NbP (#109), NbAs-type, uniaxial tension along [001], other stress components relaxed
functional: r2SCAN meta-GGA
transverse strain (along [100], at 1% tensile strain): -0.2 %
transverse strain (along [100], at 2.5% tensile strain): -0.6 %
transverse strain (along [100], at 5% tensile strain): -1.2 %
transverse strain (along [100], at 7.5% tensile strain): -1.8 %
transverse strain (along [100], at 10% tensile strain): -2.4 %
transverse strain (along [100], at 12.5% tensile strain): -2.9 %

RuO2 (P42/mnm), rutile-type structure, in tension along [110], other stresses relaxed
functional: r2SCAN meta-GGA
remark: run without spin, though a magnetic state lies lower at the highest stress
transverse strain (along [001], at 1% tensile strain): -0.4 %
transverse strain (along [001], at 2.5% tensile strain): -0.9 %

V (#229), [111] tensile deformation with full transverse and shear relaxation
functional: r2SCAN meta-GGA
transverse strain (perpendicular to the load and to [1-10], at 1% tensile strain): -0.5 %
transverse strain (perpendicular to the load and to [1-10], at 2.5% tensile strain): -1.1 %
transverse strain (perpendicular to the load and to [1-10], at 5% tensile strain): -2.1 %
transverse strain (perpendicular to the load and to [1-10], at 5.6% tensile strain): -2.4 %
transverse strain (perpendicular to the load and to [1-10], at 6.2% tensile strain): -2.7 %
transverse strain (perpendicular to the load and to [1-10], at 6.9% tensile strain): -3.0 %

NiAl (Pm-3m), under a constant hydrostatic tension of 2 GPa, in tension along [100], other stresses relaxed, stress and strain counted from the hydrostatic state
functional: r2SCAN meta-GGA
transverse strain (perpendicular to the load and to [010], at 1% tensile strain): -0.4 %
transverse strain (perpendicular to the load and to [010], at 2.5% tensile strain): -1.0 %
transverse strain (perpendicular to the load and to [010], at 5% tensile strain): -1.9 %
transverse strain (perpendicular to the load and to [010], at 7.5% tensile strain): -2.8 %
transverse strain (perpendicular to the load and to [010], at 10% tensile strain): -3.7 %
transverse strain (perpendicular to the load and to [010], at 12.5% tensile strain): -4.6 %